Calculated properties

At the RPBE on rescaled PBEsol geometries level, the solute In on the (111) surface of Rh (Fm-3m) (unreconstructed, with the B step (close-packed, with a triangular microfacet), on the vicinal (332) surface with terraces 12.3 Å wide, one In per 8.0 Å of step) (remark: the same calculation in r2SCAN+rVV10 missed its lab check) shows a step binding energy (most stable step site vs. most stable terrace site, positive if the step is favored) of 0.29 eV, a change in step energy per unit length on moving In from the terrace to the step of -36 meV/Å, a log₁₀ of the step/terrace Boltzmann population ratio per site at 25 °C (lowest-energy site of each, dilute limit) of 5.0, a log₁₀ of the step/terrace Boltzmann population ratio per site at 200 °C (lowest-energy site of each, dilute limit) of 3.1 and a log₁₀ of the step/terrace Boltzmann population ratio per site at 400 °C (lowest-energy site of each, dilute limit) of 2.2.
At the RPBE on rescaled PBEsol geometries level, an atomic Si adsorbate on the (0001)-oriented surface of ruthenium metal (P6_3/mmc, hexagonal) (unreconstructed, with the A step (close-packed, with a square microfacet), on the vicinal (01-19) surface with terraces 10.5 Å wide on average, between A and B steps in turn, one Si per 8.1 Å of step) (remark: the same calculation in r2SCAN+rVV10 missed its lab check) shows a step binding energy (most stable step site vs. most stable terrace site, positive if the step is favored) of 1.05 eV, a change in step energy per unit length on moving Si from the terrace to the step of -128 meV/Å, a log₁₀ of the step/terrace Boltzmann population ratio per site at 25 °C (lowest-energy site of each, dilute limit) of 17.7, a log₁₀ of the step/terrace Boltzmann population ratio per site at 200 °C (lowest-energy site of each, dilute limit) of 11.1 and a log₁₀ of the step/terrace Boltzmann population ratio per site at 400 °C (lowest-energy site of each, dilute limit) of 7.8.